| formula | symmetry | case | method | remark | result |
|---|---|---|---|---|---|
| In4CuAg3Te8 | No. 81 | cadmium on the indium site (site 2 of 3), substituted fraction x = 1/8 | HSE | - | calculated largest spacing between adjacent energy levels near the Fermi level 0.939 eV; calculated electronic gap between occupied and empty levels 0.000 eV |
| Sc6AsS5 | No. 12 | - | GGA-PBEsol | - | θ_D from elastic constants 495.4 K |
| Au13Ag3 | Amm2 | neutral Au vacancy (site 1 of 7), 32-atom cell, Au-rich | r²SCAN | - | defect formation energy 0.6 eV |
| SnPd2Ca | - | (001) thin film, approximately 11 Å thick, indexed in the unit cell of the ordered structure | HSE12 | - | WF 2.9 eV |
| NiRu2Hf3 | No. 123 | - | HSE | - | density of states within about 0.4 eV of the Fermi energy 0.501 states/eV per atom |
| PdCo | No. 187 | nickel on the palladium site (site 1 of 2), 25% Ni-doped | GGA-PBEsol | - | a-axis lattice constant 2.609 angstrom; unit cell dimension c 16.56 angstrom; average nearest-neighbor distance at the 12-coordinate dopant site 2.563 angstrom |
| W2TaN3 | No. 156 | - | GGA-PBEsol | - | density of states within about 0.4 eV of the Fermi energy 0.620 states/eV per atom |
| Zn4CdMgO6 | No. 143 | lithium on the zinc site (site 1 of 2), substituted fraction x = 1/12 | MACE-MPA-0 (machine-learned potential) | - | ΔE_sub -0.4 eV |
| GaAlBaSe4 | No. 40 | - | GGA-PBEsol | - | heat of formation -1.2 eV/atom |
| orthorhombic RuB2 | - | phosphorus on the boron site, substituted fraction x = 1/16 | HSE | - | density of states within about 0.4 eV of the Fermi energy 0.190 states/eV per atom |
| Cr3W2V(101) slab | No. 123 | 11.2 Å thin film | HISS | doubtful: it includes the strain energy of another functional's geometry | γ_surf 4.2 J/m2 |
| GaV2C(11-20) slab | No. 160 | 5.8 Å thin film | GGA-PBEsol | - | mean nearest-neighbour distance 2.098 angstrom; distance between the top and bottom atomic planes of the slab 4.374 angstrom; separation of the closest pair of atoms 1.899 angstrom |